Calculated properties

Formula; Theory; Remark; Mass density [g/cc]
amorphous Fe-Zr-Co-Si (20 at.% Zr, 9 at.% Co and 6 at.% Si, balance Fe); r2SCAN; a learned potential made the glass; 7.33